Simulation summary

orthorhombic AuIr₅ (space group Cmmm) by r²SCAN -> V/N 14.8 Å3/atom
Ge2Bi2S2Te3 (space group R3m) by HSE06 -> calculated bandgap energy 0.78 eV
monoclinic CaBaSeTe (space group Cm) by vdW-DF (remark: doubtful: it includes the strain energy of another functional's geometry) -> E_f -2.05 eV per atom
orthorhombic InB₃N₂P₂ (space group Pmm2), (010) plane strained biaxially by +3% by HSEsol -> threshold energy for strong absorption (10 per micrometer) 1.215 eV, power reflection coefficient at 589 nm 32.89 %, index of refraction n for 589 nm light 3.083, imaginary refractive index (589 nm) 1.305, index of refraction n for 193 nm light 2.338, imaginary refractive index (193 nm) 0.660